DFT results

Q: What does TASK on r2SCAN geometries give for anatase TiO₂ (I41/amd) doped with Ge on 6.25% of the Ti sites (1.8×10²¹ cm⁻³) (periodic neutral impurities, r2SCAN lattice of the undoped host, spin-orbit coupling neglected) (remark: not checked against measurements)?
A: The CB group velocity divided by that of the pristine host, corrected for supercell folding and taken at the level one electron per impurity atom would reach is 0.99, the spectral weight retained by the unfolded CB at the energy that one electron per dopant would fill it to is 88 %, the site-projected CB weight on Ge (at the filling level for 1 electron/dopant) is 0.0 % and the fraction of the conduction band on the replaced host atom prior to doping, at the filling level for one electron per dopant is 6.0 %.

Task: estimate the LAK on r2SCAN geometries result for ZnTe:Cu (F-43m, N_Cu = 5.6×10²⁰ cm⁻³, 3.12% of Zn sites) (periodically arranged neutral impurities, cell dimensions from r2SCAN+rVV10 for the undoped crystal, no spin-orbit interaction) (remark: not checked against measurements).
Answer: Fermi velocity relative to that of the undoped band, corrected for supercell zone folding 0.91, unfolded spectral weight at the Fermi level 73 %, contribution of copper orbitals to the band on the Fermi surface (FS) 17 % and contribution of the replaced host atom to the band at the Fermi surface before doping 0.6 %

Task: estimate the r2SCAN on r2SCAN+rVV10 geometries result for HfS₂ in space group P-3m1 doped to 1.7×10²¹ cm⁻³ with Re on the Hf sublattice (11.1% of sites) (bulk layered material, ordered neutral dopants, lattice constants fixed at pristine r2SCAN+rVV10 values, SOC neglected) (remark: not checked against measurements).
Answer: CB group velocity divided by that of the pristine host, corrected for supercell folding and taken at the level one electron per impurity atom would reach 0.95, spectral weight retained by the unfolded CB at the energy that one electron per dopant would fill it to 69 %, site-projected CB weight on Re (at the filling level for 1 electron/dopant) 25 % and fraction of the conduction band on the replaced host atom prior to doping, at the filling level for one electron per dopant 8.2 %

Task: estimate the HSE06 on r2SCAN geometries result for Sb-substituted GaAs (F-43m, As-site dopant fraction 6.25%, dopant concentration 1.4×10²¹ cm⁻³) (periodic neutral impurities, r2SCAN lattice of the undoped host, spin-orbit coupling neglected) (remark: not checked against measurements).
Answer: CB group velocity divided by that of the pristine host, corrected for supercell folding and taken at the level one electron per impurity atom would reach 1.01, spectral weight retained by the unfolded CB at the energy that one electron per dopant would fill it to 97 %, site-projected CB weight on Sb (at the filling level for 1 electron/dopant) 2.7 % and fraction of the conduction band on the replaced host atom prior to doping, at the filling level for one electron per dopant 2.4 %

Q: What does LAK on r2SCAN+rVV10 geometries give for V-doped 2H-MoTe₂ (P63/mmc) with 2% of Mo sites substituted (2.6×10²⁰ cm⁻³) (bulk layered material, ordered neutral dopants, lattice constants fixed at pristine r2SCAN+rVV10 values, SOC neglected) (remark: not checked against measurements; the mass is rough, as the band is strongly mixed)?
A: The Fermi velocity relative to that of the undoped band, corrected for supercell zone folding is 0.87.

Q: What does LAK on r2SCAN geometries give for AlSb (F-43m) with Ge on 3.12% of the Sb sites (5.4×10²⁰ cm⁻³) (periodic array of neutral dopants, at the undoped r2SCAN+rVV10 lattice, no spin-orbit coupling) (remark: not checked against measurements)?
A: The Fermi velocity relative to that of the undoped band, corrected for supercell zone folding is 0.99, the unfolded spectral weight at the Fermi level is 97 %, the contribution of germanium orbitals to the band on the Fermi surface (FS) is 3.9 % and the contribution of the replaced host atom to the band at the Fermi surface before doping is 2.7 %.

Task: estimate the LAK on r2SCAN geometries result for ZnO (P63mc) with Ge on 2.78% of the Zn sites (1.2×10²¹ cm⁻³) (periodic array of neutral dopants, at the undoped r2SCAN lattice, site symmetry 3m, no spin-orbit coupling) (remark: not checked against measurements; another form is close in energy, and other methods may prefer it).
Answer: Fermi velocity relative to that of the undoped band, corrected for supercell zone folding 0.99, unfolded spectral weight at the Fermi level 91 %, contribution of germanium orbitals to the band on the Fermi surface (FS) 4.0 % and contribution of the replaced host atom to the band at the Fermi surface before doping 1.2 %

Task: estimate the HSE06 on r2SCAN geometries result for InAlP₂:Zn (P-4m2, [Zn] = 6.8×10²⁰ cm⁻³, 6.25% of Al sites) (non-SOC calculation, ordered alloy host at its undoped r2SCAN lattice constants, periodic neutral impurity array) (remark: not checked against measurements).
Answer: Fermi velocity relative to that of the undoped band, corrected for supercell zone folding 1.01, unfolded spectral weight at the Fermi level 90 %, contribution of zinc orbitals to the band on the Fermi surface (FS) 2.1 % and contribution of the replaced host atom to the band at the Fermi surface before doping 0.3 %

Task: estimate the HSE06 on r2SCAN geometries result for GaN (P63mc) with Bi on 2.78% of the N sites (1.2×10²¹ cm⁻³) (periodic array of neutral dopants, at the undoped r2SCAN lattice, no spin-orbit coupling) (remark: not checked against measurements).
Answer: CB group velocity divided by that of the pristine host, corrected for supercell folding and taken at the level one electron per impurity atom would reach 0.98, spectral weight retained by the unfolded CB at the energy that one electron per dopant would fill it to 87 %, site-projected CB weight on Bi (at the filling level for 1 electron/dopant) 0.8 % and fraction of the conduction band on the replaced host atom prior to doping, at the filling level for one electron per dopant 1.8 %

Q: What does r2SCAN give for Be-substituted 3C-SiC (F-43m, 1.56% of the Si sublattice, dopant concentration 7.6×10²⁰ cm⁻³) (periodic impurity array (q = 0), undoped r2SCAN latt. params., site sym. 3m, w/o SOC) (remark: not checked against measurements; another form is close in energy, and other methods may prefer it; the mass is rough, as the band is strongly mixed)?
A: The Fermi velocity relative to that of the undoped band, corrected for supercell zone folding is 0.87.

Q: What does LAK on r2SCAN geometries give for AlSb:Ge (F-43m, N_Ge = 2.7×10²⁰ cm⁻³, 1.56% of Sb sites) (periodically arranged neutral impurities, cell dimensions from r2SCAN+rVV10 for the undoped crystal, no spin-orbit interaction) (remark: not checked against measurements)?
A: The Fermi velocity relative to that of the undoped band, corrected for supercell zone folding is 0.98, the unfolded spectral weight at the Fermi level is 97 %, the contribution of germanium orbitals to the band on the Fermi surface (FS) is 2.5 % and the contribution of the replaced host atom to the band at the Fermi surface before doping is 1.3 %.

Q: What does TASK on r2SCAN geometries give for R3m InGaZnO₄ with 6.25% of the O atoms replaced by Br (3.1×10²¹ cm⁻³) (layered host with Ga and Zn in separate planes, neutral periodic dopants, site surrounded by 1 Ga and 3 Zn, undoped r2SCAN lattice kept, Wyckoff site symmetry 3m, no SOC) (remark: not checked against measurements; the structure may be peculiar to so small a cell; the mass is rough, as the band is strongly mixed)?
A: The Fermi velocity relative to that of the undoped band, corrected for supercell zone folding is 0.92.

Q: What does r2SCAN give for Ge-substituted BAs (F-43m, As-site dopant fraction 6.25%, dopant concentration 2.3×10²¹ cm⁻³) (periodic neutral impurities, r2SCAN lattice of the undoped host, spin-orbit coupling neglected) (remark: not checked against measurements)?
A: The Fermi velocity relative to that of the undoped band, corrected for supercell zone folding is 0.99, the unfolded spectral weight at the Fermi level is 85 %, the contribution of germanium orbitals to the band on the Fermi surface (FS) is 9.1 % and the contribution of the replaced host atom to the band at the Fermi surface before doping is 3.5 %.

Q: What does r2SCAN give for ZnO:Be (P6₃mc) with [Be] = 5.9×10²⁰ cm⁻³ (1.39% of Zn sites) (periodic neutral impurities, r2SCAN lattice of the undoped host, spin-orbit coupling neglected) (remark: not checked against measurements)?
A: The CB group velocity divided by that of the pristine host, corrected for supercell folding and taken at the level one electron per impurity atom would reach is 0.99, the spectral weight retained by the unfolded CB at the energy that one electron per dopant would fill it to is 99 %, the site-projected CB weight on Be (at the filling level for 1 electron/dopant) is 0.2 % and the fraction of the conduction band on the replaced host atom prior to doping, at the filling level for one electron per dopant is 0.6 %.

Task: estimate the TASK on r2SCAN geometries result for β-Ga2O3 (C2/m) with Y on 1.67% of the Ga sites (6.3×10²⁰ cm⁻³) (periodic array of neutral dopants, site beside 6 O, at the undoped r2SCAN lattice, no spin-orbit coupling) (remark: not checked against measurements).
Answer: CB group velocity divided by that of the pristine host, corrected for supercell folding and taken at the level one electron per impurity atom would reach 1, spectral weight retained by the unfolded CB at the energy that one electron per dopant would fill it to 97 %, site-projected CB weight on Y (at the filling level for 1 electron/dopant) 0.3 % and fraction of the conduction band on the replaced host atom prior to doping, at the filling level for one electron per dopant 0.9 %

Q: What does r2SCAN give for BP (F-43m) with C on 6.25% of the P sites (2.7×10²¹ cm⁻³) (periodic array of neutral dopants, at the undoped r2SCAN lattice, no spin-orbit coupling) (remark: not checked against measurements)?
A: The Fermi velocity relative to that of the undoped band, corrected for supercell zone folding is 0.99, the unfolded spectral weight at the Fermi level is 98 %, the contribution of carbon orbitals to the band on the Fermi surface (FS) is 4.2 % and the contribution of the replaced host atom to the band at the Fermi surface before doping is 3.6 %.

Q: What does r2SCAN give for CdTe (F-43m) with Br on 3.12% of the Te sites (4.5×10²⁰ cm⁻³) (periodic array of neutral dopants, at the undoped r2SCAN+rVV10 lattice, no spin-orbit coupling) (remark: not checked against measurements)?
A: The Fermi velocity relative to that of the undoped band, corrected for supercell zone folding is 0.96, the unfolded spectral weight at the Fermi level is 85 %, the contribution of bromine orbitals to the band on the Fermi surface (FS) is 2.6 % and the contribution of the replaced host atom to the band at the Fermi surface before doping is 1.7 %.

Task: estimate the TASK on r2SCAN geometries result for Sb-substituted Zn₂SnO₄ (P₄₁₂₂) (6.25% Sn-site substitution, [Sb] = 7.7×10²⁰ cm⁻³) (periodic neutral impurities, r2SCAN lattice of the undoped host, spin-orbit coupling neglected) (remark: not checked against measurements).
Answer: Fermi velocity relative to that of the undoped band, corrected for supercell zone folding 0.99, unfolded spectral weight at the Fermi level 92 %, contribution of antimony orbitals to the band on the Fermi surface (FS) 7.3 % and contribution of the replaced host atom to the band at the Fermi surface before doping 1.5 %

Q: What does HSE06 on r2SCAN+rVV10 geometries give for 2H-WS2 (P63/mmc) with Te on 2.08% of the S sites (7.7×10²⁰ cm⁻³) (bulk layered crystal, periodic array of neutral dopants, at the undoped r2SCAN+rVV10 lattice, no spin-orbit coupling) (remark: not checked against measurements)?
A: The CB group velocity divided by that of the pristine host, corrected for supercell folding and taken at the level one electron per impurity atom would reach is 1.02, the spectral weight retained by the unfolded CB at the energy that one electron per dopant would fill it to is 97 %, the site-projected CB weight on Te (at the filling level for 1 electron/dopant) is 1.3 % and the fraction of the conduction band on the replaced host atom prior to doping, at the filling level for one electron per dopant is 0.5 %.

Task: estimate the LAK on r2SCAN geometries result for GaAlAs₂:Zn (P-4m2, [Zn] = 3.4×10²⁰ cm⁻³, 3.12% of Ga sites) (non-SOC calculation, ordered alloy host at its undoped r2SCAN lattice constants, periodic neutral impurity array) (remark: not checked against measurements).
Answer: Fermi velocity relative to that of the undoped band, corrected for supercell zone folding 0.96, unfolded spectral weight at the Fermi level 91 %, contribution of zinc orbitals to the band on the Fermi surface (FS) 2.4 % and contribution of the replaced host atom to the band at the Fermi surface before doping 0.5 %

Task: estimate the r2SCAN result for GaAlAs₂:Cd (P-4m2, [Cd] = 3.4×10²⁰ cm⁻³, 3.12% of Ga sites) (non-SOC calculation, ordered alloy host at its undoped r2SCAN lattice constants, periodic neutral impurity array) (remark: not checked against measurements).
Answer: Fermi velocity relative to that of the undoped band, corrected for supercell zone folding 0.91, unfolded spectral weight at the Fermi level 80 %, contribution of cadmium orbitals to the band on the Fermi surface (FS) 3.9 % and contribution of the replaced host atom to the band at the Fermi surface before doping 0.4 %

Q: What does TASK on r2SCAN geometries give for AlN (P63mc) with Si on 1.39% of the Al sites (6.7×10²⁰ cm⁻³) (periodic array of neutral dopants, at the undoped r2SCAN lattice, site symmetry m, no spin-orbit coupling) (remark: not checked against measurements; another form is close in energy, and other methods may prefer it)?
A: The CB group velocity divided by that of the pristine host, corrected for supercell folding and taken at the level one electron per impurity atom would reach is 0.94, the spectral weight retained by the unfolded CB at the energy that one electron per dopant would fill it to is 90 %, the site-projected CB weight on Si (at the filling level for 1 electron/dopant) is 2.6 % and the fraction of the conduction band on the replaced host atom prior to doping, at the filling level for one electron per dopant is 0.6 %.

Task: estimate the LAK on r2SCAN geometries result for α-Ga₂O₃ (R-3c) with 1.56 at.% of the Ga sublattice occupied by Ti (6.5×10^20 cm^-3) (q = 0 dopants in a periodic supercell, undoped-host r2SCAN lattice parameters, 1 site symmetry, scalar-relativistic) (remark: not checked against measurements; another form is close in energy, and other methods may prefer it).
Answer: CB group velocity divided by that of the pristine host, corrected for supercell folding and taken at the level one electron per impurity atom would reach 0.97, spectral weight retained by the unfolded CB at the energy that one electron per dopant would fill it to 96 %, site-projected CB weight on Ti (at the filling level for 1 electron/dopant) 1.8 % and fraction of the conduction band on the replaced host atom prior to doping, at the filling level for one electron per dopant 0.9 %

Q: What does TASK on r2SCAN+rVV10 geometries give for γ-InSe (R3m) with Ge on 2% of the In sites (3.4×10²⁰ cm⁻³) (bulk layered crystal, periodic array of neutral dopants, site beside 3 Se and 1 In (in its layer's upper half, along z), at the undoped r2SCAN+rVV10 lattice, site symmetry 3m, no spin-orbit coupling) (remark: not checked against measurements; another form is close in energy, and other methods may prefer it)?
A: The CB group velocity divided by that of the pristine host, corrected for supercell folding and taken at the level one electron per impurity atom would reach is 0.96, the spectral weight retained by the unfolded CB at the energy that one electron per dopant would fill it to is 96 %, the site-projected CB weight on Ge (at the filling level for 1 electron/dopant) is 1.4 % and the fraction of the conduction band on the replaced host atom prior to doping, at the filling level for one electron per dopant is 0.8 %.